{"formula": "SrPdCuGe2", "sg": "I-4m2, no. 119", "xc": "r2SCAN", "bulk modulus K [GPa]": 84}
{"formula": "ZrNiIr", "sg": "P63/mmc, no. 194", "xc": "r2SCAN", "bulk modulus K [GPa]": 221}
{"formula": "Zn7Al", "sg": "P-6m2, no. 187", "xc": "r2SCAN", "bulk modulus K [GPa]": 78}
{"formula": "Cu2HgGeTeS3", "sg": "Cm", "xc": "r2SCAN", "bulk modulus K [GPa]": 67}
{"formula": "KGdP4O12", "sg": "C2/c, no. 15", "xc": "r2SCAN", "bulk modulus K [GPa]": 36}
{"formula": "Ag4SnP10", "sg": "R3m, no. 160", "xc": "r2SCAN", "bulk modulus K [GPa]": 67}
{"formula": "RbCuCl3", "sg": "C2/c", "xc": "r2SCAN", "bulk modulus K [GPa]": 16}
{"formula": "Zr2PtZn16", "sg": "R3m, no. 160", "xc": "r2SCAN", "bulk modulus K [GPa]": 118}
{"formula": "α-ZnSO4", "xc": "r2SCAN", "bulk modulus K [GPa]": 80}
{"formula": "Sc2NiCu3", "sg": "R-3m, no. 166", "xc": "r2SCAN", "bulk modulus K [GPa]": 127}
{"formula": "Ba3SrTa2O9", "sg": "P-3m1, no. 164", "xc": "r2SCAN", "bulk modulus K [GPa]": 109}
{"formula": "Ba2Pd6SiB", "sg": "R-3m, no. 166", "xc": "r2SCAN", "bulk modulus K [GPa]": 102}
{"formula": "Y3IrAg2In3", "sg": "P-62m", "xc": "r2SCAN", "bulk modulus K [GPa]": 86}
{"formula": "Ba4Zn3Si5", "sg": "P-6m2", "xc": "r2SCAN", "bulk modulus K [GPa]": 47}
{"formula": "MnCoGe", "sg": "P-62m, no. 189", "xc": "r2SCAN", "bulk modulus K [GPa]": 141}
{"formula": "Cu3GaCr8Se16", "sg": "R3m, no. 160", "xc": "r2SCAN", "bulk modulus K [GPa]": 80}
{"formula": "DyRu2Zn20", "sg": "Fd-3m, no. 227", "xc": "r2SCAN", "bulk modulus K [GPa]": 107}
{"formula": "ordered Zr0.75Ti0.25Mn2", "sg": "P1, no. 1", "xc": "r2SCAN", "bulk modulus K [GPa]": 81}
{"formula": "SrMg2Cu2Ge2", "sg": "R-3m, no. 166", "xc": "r2SCAN", "bulk modulus K [GPa]": 63}
{"formula": "Cu3Al", "sg": "Immm", "xc": "r2SCAN", "bulk modulus K [GPa]": 151}
{"formula": "Ti2CuGa2", "sg": "P4/mbm", "xc": "r2SCAN", "bulk modulus K [GPa]": 131}
{"formula": "CaMg2Au3", "sg": "P4/mmm, no. 123", "xc": "r2SCAN", "bulk modulus K [GPa]": 77}
{"formula": "SrPr2Sc2O7", "sg": "I4/mmm", "xc": "r2SCAN", "bulk modulus K [GPa]": 152}
{"formula": "NaBaB5O9", "sg": "P21/c, no. 14", "xc": "r2SCAN", "bulk modulus K [GPa]": 36}
{"formula": "ZnCrTi(PO4)3", "sg": "R3c, no. 161", "xc": "r2SCAN+U", "bulk modulus K [GPa]": 150}
{"formula": "Ni21Si2B6", "sg": "Fm-3m, no. 225", "xc": "r2SCAN", "bulk modulus K [GPa]": 250}
{"formula": "TaPd9In2", "sg": "P4/mmm, no. 123", "xc": "r2SCAN", "bulk modulus K [GPa]": 176}
{"formula": "Mg4Pd5Sn6", "sg": "R3m", "xc": "r2SCAN", "bulk modulus K [GPa]": 87}
{"formula": "In2BiSe", "sg": "I41/amd", "xc": "r2SCAN+rVV10", "bulk modulus K [GPa]": 56}
{"formula": "Ca2Co2SiC", "sg": "Immm, no. 71", "xc": "r2SCAN", "bulk modulus K [GPa]": 99}
{"formula": "rhombohedral Ni3Se2", "sg": "R32, no. 155", "xc": "r2SCAN", "bulk modulus K [GPa]": 117}
{"formula": "Magnéli phase Ti7O13", "xc": "r2SCAN+U", "bulk modulus K [GPa]": 196}